First-principles data

| Compound | Space group | Case | Functional | Remark | Result |
|---|---|---|---|---|---|
| ZnGaInO$_4$ | P2/m | complex formed by Si incorporated on the Ga sublattice and antisite Zn on the Ga sublattice, Ga and Zn ordered in rows, charge 0, atom: O with 1 Si at 1.64 Å and 2 Zn at 2.03 to 2.13 Å, 1.6 Å from the defect | PBEsol ΔSCF on r2SCAN geometries | such values missed their lab check | oxygen 1s core-electron binding energy minus its value at the same site in the defect-free lattice 0.20 eV; O 1s BE shift referenced to the mean over O sites in the pristine host 0.47 eV |
| OH-terminated α-cristobalite SiO$_2$(101) bearing 4.9 single Si–OH groups per square nanometer | - | O atom (in a molecule with no bond to the surface; bonded to C; accepting 2 H bonds from O) of intact adsorbed HCOOH, coverage 0.61 per nm² | PBEsol ΔSCF on r2SCAN+rVV10 geometries | not checked against measurements | O 1s binding energy minus that of O bonded to C in gaseous HCOOH -0.19 eV |
| beta-Ga2O3 | C2/m | Al on Ga's site next to interstitial Ga, charge +3, on the Ga site with 4 O at 1.84 to 1.87 Å, atom: O with 1 Al at 1.84 Å and 3 Ga at 1.85 to 2.16 Å, 1.7 Å from the defect | HSE06 ΔSCF on r2SCAN geometries | such values missed their lab check | oxygen 1s core-electron binding energy minus its value at the same site in the defect-free lattice 1.73 eV; O 1s BE shift referenced to the mean over O sites in the pristine host 1.83 eV |
| H-terminated Si(100)-(2×1) (one H per dimer atom) | - | O atom (in C10H14IrO4; bonded to C and Ir; one of 4 alike) of the adsorbed product of the step Si-H* + Ir(acac)3 → Si-Ir(acac)2* + Hacac, coverage 0.85 per nm² | HSE06 ΔSCF on r2SCAN+rVV10 geometries | not checked against measurements; the product may have lower forms; less sure, as electrons probably drifted into a level that the hole pulls down | core-level O 1s binding-energy shift (relative to O bonded to C and Ir in gaseous Ir(acac)3) -0.09 eV |
| amorphous indium gallium zinc oxide with an atomic ratio of In:Ga:Zn = 4:2:3 | - | O atom (neighbours Ga at 1.82 Å (which has 4 O), Zn at 2.04 Å (3 O), In at 2.10 Å (5 O); 2.38 Å from the defect) at an O vacancy (charge +2; the missing O was bonded to 2 In, 1 Ga and 1 Zn; nearest metals Zn at 1.8 Å, Ga at 2.5 Å, In at 2.6 Å, In at 2.7 Å and Zn at 3.5 Å) | r2SCAN ΔSCF | not checked against measurements; a learned potential made the glass; the structure isn't a minimum in HSE06; without the cell's charged background, about 0.2 eV higher per unit of positive charge | oxygen 1s core-level binding energy minus its mean value in the film without defects 0.21 eV |
| SiO$_2$/Si(001) stack (structure 2) | - | O atom (bonded to 2 Si at 1.59 to 1.84 Å with an angle of 90°; 0.0 Å from the defect's centre; 2.6 Å into the amorphous SiO2 from the interface) at an O dangling bond (backed by one Si) (charge -1; 2.6 Å into the amorphous SiO2 from the interface) in a stack | HSE06 ΔSCF | atoms' shifts narrowly missed their lab check; one small model of the interface | O 1s CLS vs. the same atom with the defect absent -3.08 eV |
| Al2O3 on In-terminated InP(001) | - | O atom (bonded to 2 Al at 1.81 to 1.85 Å and 1 In at 2.14 Å; 0.7 Å into the amorphous Al2O3 from the interface) in a stack | r2SCAN ΔSCF on HSE06 geometries | atoms' shifts narrowly missed their lab check; one small model of the interface | oxygen 1s binding energy minus its average over the interior of the amorphous Al$_2$O$_3$ layer -0.43 eV |
| monoclinic HfO$_2$ | P2$_1$/c | Ir at an interstitial site, charge +1, atom: O with 1 Ir at 2.06 Å and 3 Hf at 2.11 to 2.24 Å, 2.1 Å from the defect | HSE06 ΔSCF on r2SCAN geometries | such values missed their lab check | oxygen 1s core-electron binding energy minus its value at the same site in the defect-free lattice 0.97 eV; O 1s BE shift referenced to the mean over O sites in the pristine host 0.71 eV |